Calculations on a (100) slab of LaAgOSe (space group P4/nmm, #129) (10.2 Å thin film) with r²SCAN yield a surface energy of 0.90 J/m².
Calculations on a (10$\bar{1}$0) slab of PdSn (space group P6$_3$/mmc, #194) (3.5 Å thin film) with PET-MAD-S 1.6 (machine-learned potential) yield a surface energy of 1.01 J/m².
With GAM, we obtain for a (010) slab of TiWNi$_2$Si$_2$ (space group P2$_1$/m, #11) (3.6 Å thin film) (remark: doubtful: it includes the strain energy of another functional's geometry) a surface energy of 2.88 J/m².
With HSE, we obtain for the (10-10) surface of NbNi2 (space group P63/mmc) (8.2 Å film) (remark: doubtful: it includes the strain energy of another functional's geometry) a surface energy of 2.31 J/m².
Calculations on a (10$\bar{1}$0) slab of Ba$_2$Au$_6$Ge$_3$ (space group P$\bar{6}$2m, #189) (20.5 Å thin film) with HSE (remark: doubtful: it includes the strain energy of another functional's geometry) yield a surface energy of 0.49 J/m².
With optB88-vdW, we obtain for the (010) surface of ScHfAu4 (space group C2/m) (8.8 Å film) (remark: doubtful: it includes the strain energy of another functional's geometry) a surface energy of 2.01 J/m².
Calculations on a (11$\bar{2}$0) slab of SrCoAsO$_6$ (space group P312, #149) (7.3 Å thin film) with GGA-PBEsol yield a surface energy of 0.82 J/m².
With optB88-vdW, we obtain for the (100) surface of Pb3Sn2S4Se (space group I4mm) (4.2 Å film) (remark: doubtful: it includes the strain energy of another functional's geometry) a surface energy of 0.31 J/m².
With DFT-LDA, we obtain for the (311) surface of L12 NbRu3 (space group Pm-3m) (3.5 Å film) (remark: doubtful: it includes the strain energy of another functional's geometry) a surface energy of 3.52 J/m².
Calculations on the (100) surface of MgZn4Se5 (space group I-4) (13.5 Å film) with GGA-PBEsol yield a surface energy of 0.77 J/m².
With r²SCAN+SOC, we obtain for a (11$\bar{2}$0) slab of Nb$_4$B$_2$SnGe (space group P$\bar{6}$m2, #187) (4.9 Å thin film) (remark: doubtful: it includes the strain energy of another functional's geometry) a surface energy of 2.47 J/m².
With HSE, we obtain for a (100) slab of CrRh$_2$Co (space group I4/mmm, #139) (3.7 Å thin film) (remark: doubtful: it includes the strain energy of another functional's geometry) a surface energy of 2.06 J/m².
With r²SCAN+rVV10, we obtain for a (100) slab of PtNi$_2$ (space group C2/m, #12) (15.4 Å thin film) (remark: doubtful: it includes the strain energy of another functional's geometry) a surface energy of 2.55 J/m².
Calculations on a (11$\bar{2}$0) slab of Ga$_3$B$_2$NP$_4$ (space group R3m, #160) (6.9 Å thin film) with WC (remark: doubtful: it includes the strain energy of another functional's geometry) yield a surface energy of 0.82 J/m².
Calculations on the (100) surface of LaFeCoB2 (space group I-4m2) (5.4 Å film) with r²SCAN+rVV10 yield a surface energy of 2.73 J/m².
Calculations on a (100) slab of Y$_4$InSe$_3$ (space group I4/mmm, #139) (14.5 Å thin film) with GGA-PBEsol yield a surface energy of 0.67 J/m².
With HSE, we obtain for a (110) slab of MoIr$_3$Al$_2$ (space group P4/mmm, #123) (6.1 Å thin film) (remark: doubtful: it includes the strain energy of another functional's geometry) a surface energy of 2.84 J/m².
Calculations on a (100) slab of CdSnO$_3$ (space group Pnma, #62) (11.2 Å thin film) with OFR2 (remark: doubtful: it includes the strain energy of another functional's geometry) yield a surface energy of 1.31 J/m².
With GGA-PBEsol, we obtain for a (10$\bar{1}$1) slab of BaBi$_2$O$_6$ (space group P$\bar{3}$1m, #162) (3.7 Å thin film) a surface energy of 0.68 J/m².
With HSE, we obtain for a (11$\bar{2}$0) slab of Pd$_6$AuIn$_8$ (space group R$\bar{3}$, #148) (7.8 Å thin film) (remark: doubtful: it includes the strain energy of another functional's geometry) a surface energy of 1.11 J/m².
Calculations on a (110) slab of Fe$_2$Ni$_3$Cu (space group P4/mmm, #123) (5.3 Å thin film) with EAM (force field) yield a surface energy of 1.70 J/m².
With r²SCAN, we obtain for a (100) slab of LaNiGe (space group P4/nmm, #129) (8.4 Å thin film) a surface energy of 1.05 J/m².
With rMS-RPBEl, we obtain for a (110) slab of Hf$_4$ZrRh (space group P4/mmm, #123) (9.1 Å thin film) (remark: doubtful: it includes the strain energy of another functional's geometry) a surface energy of 1.64 J/m².
With GGA-PBEsol, we obtain for a (11$\bar{2}$0) slab of SrZn$_2$F$_6$ (space group P$\bar{3}$1m, #162) (8.0 Å thin film) a surface energy of 0.54 J/m².
With r²SCAN, we obtain for a (010) slab of CaSn$_2$Se$_3$ (space group C2/m, #12) (12.7 Å thin film) a surface energy of 0.40 J/m².
Calculations on the (001) surface of BaSn2Te3 (space group C2/c) (8.7 Å film) with HSE yield a surface energy of 0.21 J/m².
Calculations on a (010) slab of RbSbS$_2$ (space group P$\bar{1}$, #2) (9.2 Å thin film) with HSE yield a surface energy of 0.22 J/m².
Calculations on the (101) surface of CaBi2F8 (space group I4/mmm) (10.0 Å film) with PBEsol+D3(BJ) (remark: doubtful: it includes the strain energy of another functional's geometry) yield a surface energy of 0.47 J/m².
With r²SCAN, we obtain for a (101) slab of Ti$_4$GeSi (space group P4/mcc, #124) (9.6 Å thin film) a surface energy of 2.10 J/m².
Calculations on the (100) surface of CaMnRuSi2 (space group I-4m2) (6.0 Å film) with GGA-PBEsol yield a surface energy of 1.96 J/m².
Calculations on a (101) slab of Pd$_5$Ni (space group P4/mmm, #123) (5.3 Å thin film) with GGA-PBEsol yield a surface energy of 2.04 J/m².
With r²SCAN+rVV10, we obtain for a (010) slab of Ti$_3$V$_2$C$_5$ (space group C2/m, #12) (4.2 Å thin film) a surface energy of 2.05 J/m².